First-principles data

half-Heusler ZrCoBi by DFT (r2SCAN) -> volume 19.7 Å³/atom
monoclinic ordered CuGaSe0.5S1.5 (space group C2) by r2SCAN+rVV10 -> density 4.80 g/cm³, energy above competing phases 5 meV/atom, cohesive energy 3.95 eV/atom
hexagonal Ta4CN3 (space group P-6m2) by DFT (r2SCAN) -> shear modulus 232 GPa, Young's modulus 567 GPa
rhombohedral YbOs3PtSb12(10-11) surface (space group R-3) by DFT (r2SCAN) -> surface energy 1.11 J/m2
trigonal Zn3SbTe2 (space group P3m1) by r2SCAN+rVV10 -> plasma frequency along a 3.19 eV, plasma frequency along b 3.19 eV, plasma frequency along c 1.92 eV, highest plasma frequency of any direction 3.19 eV
tetragonal Zn2SbI (space group I-42d), temperature: 300 by Boltzmann equation in r2SCAN+rVV10 -> mean lattice thermal conductivity in r2SCAN with dispersion forces at 300 K 0.84 W/(m K), lattice thermal conductivity in its worst direction at 300 K by the Boltzmann equation in r2SCAN 0.84 W/(m K), ratio of the best direction's lattice thermal conductivity to the worst's at 300 K by the Boltzmann equation in r2SCAN 1.00, mean width of the phonons, as a share of their frequency, at 300 K by the Boltzmann equation in r2SCAN 6.80 %, share of the lattice thermal conductivity that is tunnelling between modes at 300 K by the Boltzmann equation in r2SCAN 17.07 %
cubic SrThAsN (space group F-43m) by r2SCAN+rVV10 -> energy of formation -1.50 eV/atom
rhombohedral Ca3Bi2Te6 (space group R-3m) by Boltzmann equation in r2SCAN+rVV10 -> share of the lattice thermal conductivity that is tunnelling between modes at 300 K by the Boltzmann equation in r2SCAN 8.63 %, mean width of the phonons, as a share of their frequency, at 300 K by the Boltzmann equation in r2SCAN 1.48 %, mean lattice thermal conductivity at 300 K by the Boltzmann equation in r2SCAN 1.95 W/(m K)
Mg2CdZnSe4 (space group I-42m), (110) surface by r2SCAN+rVV10 -> surface energy 0.57 J/m2
orthorhombic RbTi4Ge4Te4 (space group Cmmm), spin-orbit: if heavy by the Boltzmann equation for a metal (on r2SCAN's electron-phonon coupling, with PBEsol's spin-orbit correction) -> phonon-limited resistivity at 300 K in r2SCAN, with any correction for spin-orbit coupling 28.50 μΩ cm, phonon-limited resistivity at 300 K along the best direction 18.99 μΩ cm, ratio of the highest to the lowest resistivity by direction 92.84, mean free path of electrons at 300 K in r2SCAN, with any correction for spin-orbit coupling 11.0 nm, Drude lifetime of the electrons at 300 K in r2SCAN, with any correction for spin-orbit coupling 24.9 fs, resistivity at 300 K of a square wire 8 nm wide in r2SCAN, with any correction for spin-orbit coupling 30.4 μΩ cm
ZrMoC2 (space group R3m) by DFT (r2SCAN) -> bulk modulus 283 GPa
KLi2YP2 (space group P-3m1) by TASK -> calculated excess of the least direct gap over the band gap in TASK 0.72 eV
CsCuGeSe3 (space group P2221), (110) surface by DFT (r2SCAN) -> surface energy 0.21 J/m2
tetragonal NiSi5P4 (space group I-4) by DFT (r2SCAN) -> net moment 0.00 μB/atom
trigonal K6O (space group P-3m1) by DFT (r2SCAN) -> volume 48.9 Å³/atom
tetragonal Mg2CdGa (space group I4/mcm) by DFT (r2SCAN) -> volume 20.5 Å³/atom